Calculated properties

r2SCAN meta-GGA gives Yb [Im-3m, cubic] a C11 of 32.1 GPa, a C12 of 16.6 GPa and a C44 of 27.5 GPa.
r2SCAN meta-GGA predicts that Sc2AlSnC [P4/mmm, tetragonal] has a 3d orbital population per Sc atom (occupied states) of 1.9, a normalized first moment of the occupied Sc 3d projected density of states about EF of -2.77 eV, a 3p orbital population per Al atom (occupied states) of 1.9, a 5s orbital population per Sn atom (occupied states) of 1.4, a normalized first moment of the occupied Sn 5s projected density of states about EF of -8.23 eV and a 5p orbital population per Sn atom (occupied states) of 3.2.
r2SCAN meta-GGA gives Ta2FeB2 [Immm, orthorhombic] a N(EF) of 0.33 per eV per atom.
r2SCAN meta-GGA gives NaH3Se2O6 [P21/c] a shear modulus G of 11.0 GPa, a modulus of elasticity of 28.0 GPa, a Poisson's ratio of 0.27, a mass density of 3.25 g/cm3, a K of 19.9 GPa and a universal elastic anisotropy index of 3.9. In experiments on it, the density is 3.2 g/cm³ (298 K, directly measured density).
r2SCAN meta-GGA gives Ca3Pt5Ga6 [Pmmn, orthorhombic] a computed Eg of 0.0 eV.
r2SCAN meta-GGA predicts that Ba3AlSn3 [C2/m, monoclinic] has a shear modulus G of 19.4 GPa, a modulus of elasticity of 48.1 GPa, a Poisson's ratio of 0.24, a mass density of 5.24 g/cm3, a K of 30.3 GPa and a universal elastic anisotropy index of 0.48.
r2SCAN meta-GGA predicts that Ag3Bi3AlS8 [R-3m] has a ρλ product along the least favorable axis of 40.0 ×10⁻¹⁶ Ω m².
r2SCAN meta-GGA predicts that CaRu2Ge2 [Fddd, orthorhombic] has a dNN(Ru–Ge) of 2.37 Å and a dNN(Ca–Ge) of 3.25 Å.
r2SCAN meta-GGA predicts that zeta-MnZn13 has a 3d orbital population per Mn atom (occupied states) of 6.2, a normalized first moment of the occupied Mn 3d projected density of states about EF of -2.45 eV, a 3d orbital population per Zn atom (occupied states) of 10 and a normalized first moment of the occupied Zn 3d projected density of states about EF of -7.89 eV.
r2SCAN meta-GGA predicts that Y2PdGe6 [Amm2, orthorhombic] has an unscreened Drude plasma energy of 4.08 eV, a smallest principal Drude plasma energy ħω_p of 2.40 eV, a lowest bulk plasmon energy of 15.49 eV, a −ε1/ε2 at 633 nm of 0.14, an opaque-surface solar absorptance α_sol of 38 % and a T_lum (film thickness 10 nm) of 22 %.
r2SCAN meta-GGA predicts that YNiRu2Ga4 [R-3m, rhombohedral] has a Re εr at 633 nm wavelength of -3.1 and an imaginary permittivity ε″ at 633 nm of 18.
r²SCAN+U shifted to the HSE06 gap gives Cs2NiPd3F12 [C2/m, monoclinic] a computed absorption onset relative to the band gap of 0.10 eV, a direct absorption edge (α = 10 μm⁻¹) of 2.83 eV, a direct-transition absorption coefficient α(589 nm) of 0.00 per μm and a limiting efficiency of a 0.5-micrometre-thick solar cell based on the direct absorption spectrum of 12.6 %.
r2SCAN meta-GGA gives ZnF3 [R-3c, rhombohedral] a volume dependence of the magnetic moment, ∂ln m/∂ln V of -0.01 and a K of 29.7 GPa.
r2SCAN meta-GGA gives Zr2TaZn [P4/mmm] an ε″ (interband, 3 eV) of 15 and an ε″ (interband, 5 eV) of 10.
HSE06 hybrid DFT gives BiMn(BO3)2 [P-1, triclinic] a maximum absolute local magnetic moment on Mn (atomic-sphere integration) of 3.39 Bohr magnetons.
r2SCAN meta-GGA predicts that Rh2IrZn [Cm] has a Bader volume averaged over Rh sites of 14.3 Å³, a Bader volume averaged over Ir sites of 16.0 Å³ and a Bader volume averaged over Zn sites of 10.4 Å³.
r²SCAN + spin-orbit coupling predicts that Cs2LiIrCl6 [P-3m1] has a hole-band spin splitting of 0.00 meV, a k-linear spin-splitting coefficient of the valence band of 0.00 eV Å, a spin-splitting energy ΔE (CB) of 0.00 meV and a spin-splitting parameter α of the conduction band of 0.00 eV Å.
r²SCAN+rVV10 gives IrBr3Cl [Cc, monoclinic] a magnetization M of 0.0 μB/atom.
r²SCAN+rVV10 predicts that RbAlP2Se7 [C2] has an electric field gradient Vzz at Rb of 3.53 ×10²¹ V/m², a Rb-site field-gradient asymmetry parameter of 0.61, a magnitude of e²qQ/h at the Rb site of 11.4 MHz, a highest Rb NQR frequency of 6.04 MHz, an electric field gradient Vzz at Al of -0.65 ×10²¹ V/m² and an Al-site field-gradient asymmetry parameter of 0.38.
r2SCAN meta-GGA predicts that Ca2AuGe2 [C2/m, monoclinic] has a ρλ product along the least favorable axis of 61.9 ×10⁻¹⁶ Ω m².
r2SCAN meta-GGA gives Zr2NbPt [P4/mmm, tetragonal] a Re εr at 633 nm wavelength of -11 and an imaginary permittivity ε″ at 633 nm of 26.
r2SCAN meta-GGA gives Au6InSn [I4/mmm] an Au 5d projected DOS at the Fermi level (states/eV per Au atom) of 0.085, an In 5s projected DOS at the Fermi level (states/eV per In atom) of 0.15, an In 5p projected DOS at the Fermi level (states/eV per In atom) of 0.34, a Sn 5s projected DOS at the Fermi level (states/eV per Sn atom) of 0.11 and a Sn 5p projected DOS at the Fermi level (states/eV per Sn atom) of 0.39.
r²SCAN+rVV10 gives Mn2SnS6 [C2/m, monoclinic] an electric field gradient Vzz at Mn of -0.50 ×10²¹ V/m², a Mn-site field-gradient asymmetry parameter of 0.88, a magnitude of e²qQ/h at the Mn site of 4.02 MHz, a highest Mn NQR frequency of 1.08 MHz, an electric field gradient Vzz at Sn of 3.43 ×10²¹ V/m² and a Sn-site field-gradient asymmetry parameter of 0.25.
r²SCAN+rVV10 gives C5H8Cu2N4 [Pna21, orthorhombic] a ΔEf of 0.0 eV/atom.
r²SCAN+rVV10 predicts that ZnAu2I4 [I-42m, tetragonal] has an electron mass m* in the basal (ab) plane of 0.19 mₑ and an electron effective mass along c of 0.24 mₑ.
r²SCAN+rVV10 gives HgOsO4 [C2/c, monoclinic] a reflectance dip wavelength of 460 nm and a reflectivity at the dip of 13 %.
r2SCAN meta-GGA predicts that PdIrVS4 [Imma] has a volume of 18 Å3/atom.
r²SCAN+U predicts that CuUO4 [P21/c] has a ΔEf of -2.5 eV/atom.
r2SCAN meta-GGA predicts that Rb3Ag2MgF9 [P-3m1, trigonal] has a conduction-band effective mass of 2.50 mₑ.
r2SCAN meta-GGA gives RhIrGaAl [P4mm, tetragonal] an average Bader charge of Rh of -1.31 e, an average Bader charge of Ir of -1.67 e, an average Bader charge of Ga of 0.77 e and an average Bader charge of Al of 2.20 e.
r²SCAN+rVV10 gives Sr2Zn2Bi3 [Cmcm, orthorhombic] a CIELAB lightness L* of 76, an a* value of 0.00, a b* of -2 and a CIE 1976 a,b chroma of 2.
r²SCAN+U shifted to the HSE06 gap gives Li4NiRuO6 [C2, monoclinic] a refractive index at 5° from [001] at a wavelength of 589 nm of 2.33, a n(589 nm) nearly ⊥ bc of 2.76 and a refractive index nb at 589 nm of 2.80.